| Compound | Space group | Method | Result |
|---|---|---|---|
| Mn7(PO4)6 | P-1 | r2SCAN+U | valence-band hole effective mass at an angle of 3° to a 2.0 m₀; hole effective mass m_h* at 4° from the (001) normal 30 m₀ |
| C6H4F2O | P212121 | r2SCAN+rVV10 | a-axis hole effective mass 7.6 m₀; effective mass of holes in the b direction 7.8 m₀; c-axis hole effective mass 24 m₀ |